Simulation summary

monoclinic Ca2Si2AsP3 (No. 5) by r2SCAN -> net magnetic moment 0.0 μB/atom
orthorhombic MnTh2N3 (No. 71) by r2SCAN -> net magnetic moment 0.0 μB/atom
Ca5Bi2Se2S6 (P-3m1) by HSE06, with r2SCAN's spin-orbit correction -> theoretical band gap in the cell 1.01 eV
FeBeB (Pnma), (210) surface by r2SCAN -> surface energy 2.4 J/m2
tetragonal MnFe2Ga3 (No. 123) by r2SCAN -> bulk modulus 123 GPa
C20H19O4NS (P1) by G₀W₀@r2SCAN -> theoretical excess of the least direct gap over the band gap by G0W0, before the exciton 0.01 eV
tetragonal ScTi2Co3 (001) surface (No. 123) by r2SCAN -> work function 2.5 eV
monoclinic LiOH·H2O (No. 12) by rev-vdW-DF2 -> formation energy -1.3 eV/atom; vs measured: formation enthalpy = -188.77 kcal/mol for LiOH(H2O) (single crystal, 298 K)
orthorhombic Hg2CdS3 (010) surface (No. 36) by r2SCAN+rVV10 (remark: perhaps lowered by a distortion) -> surface energy 0.4 J/m2
cubic Hf2Rh (210) surface (No. 227) by r2SCAN -> surface energy 2.1 J/m2
monoclinic ZrTiC (100) surface (No. 12) by r2SCAN -> work function 4.5 eV
trigonal SrCa2N2 (No. 164) by r2SCANh -> net magnetic moment 0.0 μB/atom